DFT results

| Crystal | Symmetry | Method | Remark | Transverse sound velocity vt of the polycrystalline aggregate [km/s] | Debye temperature from elastic constants [K] |
|---|---|---|---|---|---|
| orthorhombic Be3MgC4N8 | I222, no. 23 | PET-OMat-S (machine-learned potential) | - | 3.910 | 597.0 |
| monoclinic Ni2Co2TiZr3Ge4 | Pm, no. 6 | PET-OMat-S (machine-learned potential) | - | 3.134 | 419.2 |
| trigonal Al6Ti12CN5 | P-31m, no. 162 | PET-OMat-S (machine-learned potential) | - | 5.028 | 695.8 |
| tetragonal Al4Rh6WMo | I4/mmm, no. 139 | r²SCAN | - | 3.707 | 513.4 |
| monoclinic MgCa4SrO6 | C2/m, no. 12 | rigid-ion Morse (force field) | - | 4.050 | 563.3 |
| orthorhombic In2ZnPdIr2TiHf2 | Amm2, no. 38 | PET-MAD-S 1.6 (machine-learned potential) | - | 2.309 | 296.2 |
| monoclinic Cu4Pt5Pd | P2/m, no. 10 | EAM (force field) | - | 1.808 | 254.0 |
| Ba2LaAcO4I2 | Amm2 | MACE-MPA-0 (machine-learned potential) | - | 1.636 | 181.1 |
| monoclinic Zn3HgSSe3 | Cm, no. 8 | PBEsol | - | 2.039 | 239.4 |
| V5InBC | Imm2 | r²SCAN | - | 3.608 | 518.9 |
| monoclinic Ni10Pd4CoFe | C2/m, no. 12 | EAM (force field) | - | 2.068 | 301.2 |
| tetragonal In2Ni2Rh4BC | I4/mmm, no. 139 | r²SCAN | - | 2.576 | 367.0 |
| monoclinic Hg3PbSn2Ca3O6Cl6 | Cm, no. 8 | MACE-MPA-0 (machine-learned potential) | - | 1.691 | 203.7 |
| triclinic HgZn2CdS3Se | P1, no. 1 | Stillinger-Weber (force field) | - | 2.301 | 269.7 |
| monoclinic PbGe3O8 | P2, no. 3 | MACE-MPA-0 (machine-learned potential) | - | 3.416 | 516.1 |
| orthorhombic PtPd7Ru | Imm2, no. 44 | PET-OMat-S (machine-learned potential) | - | 2.116 | 286.1 |
| monoclinic GaAlCu3Y2 | Cm, no. 8 | PET-MAD-S 1.6 (machine-learned potential) | - | 2.403 | 304.8 |
| Ca4AgAu2Bi | R-3m | PBEsol | - | 1.530 | 173.8 |
| Sc2MnGe2 | P4/mbm | PBEsol | not the ground state | 3.641 | 464.9 |
| orthorhombic Ag6Cu2Ti | Immm, no. 71 | EAM (force field) | - | 1.982 | 262.3 |
| monoclinic Ga9Al3Mn4 | P2/m, no. 10 | MACE-MPA-0 (machine-learned potential) | - | 2.799 | 364.1 |
| Y4Sb2PBi | P4/mmm | PET-OMat-S (machine-learned potential) | - | 2.386 | 257.9 |
| orthorhombic InAl3Zr8 | Imm2, no. 44 | r²SCAN | - | 3.009 | 361.6 |
| monoclinic FeNbTa4 | C2/m, no. 12 | PET-OMat-S (machine-learned potential) | - | 1.891 | 247.2 |